formula; system; method; remark; smallest bonded Ga–O distance [Å]; maximum bond distance r_max(Ga–O) [Å]
amorphous InGaZnO4 surface with OH at an areal density of 6.9 nm⁻²; "surface Ga atom (bonded to 5 O; 4.8 Å below the adsorbate-free surface's top heavy atom) beside the adsorbed product of the step O-H* + O-Ta(NMe2)4* → (O)2Ta(NMe2)3* + HNMe2 (earlier: Ta(NMe2)5 binds at O-H and loses NMe2 as HNMe2), areal coverage of 0.86 per square nanometer"; r2SCAN+rVV10; "one small patch, and a learned potential made the glass; the surface is metastable, as it has a lower form; the product may have lower forms"; 1.82; 2.22